Formula  Space group  Functional  Result
ScTl2P2S7  C2, No. 5  r2SCAN+rVV10  mean net atomic charge of Tl from Bader analysis 0.69 e; mean net atomic charge of Sc from Bader analysis 1.88 e; mean net atomic charge of P from Bader analysis 1.53 e; mean net atomic charge of S from Bader analysis -0.90 e
NiBi3  Pnma  r2SCAN+rVV10  bare Drude plasma energy 3.33 eV; smallest eigenvalue of the unscreened plasma frequency tensor 2.43 eV; energy of the lowest plasmon mode 15.64 eV; −ε1/ε2 at 633 nm 0.01; opaque-surface solar absorptance α_sol 38 %; visible light transmittance of a 10 nm film 18 %
Y4CrOS6  Pmn21  r2SCAN  effective density of states in the valence band at 300 K 2.3e+20 cm^-3; ΔE to next VB (same spin) 0.00 eV; depth of the opposite-spin valence-band top below the VBM 0.05 eV
AgMg2Sc2  I4/mmm, No. 139  r2SCAN  CIELAB lightness L* 79; CIELAB a* 3; CIELAB b* 14; chroma C* 14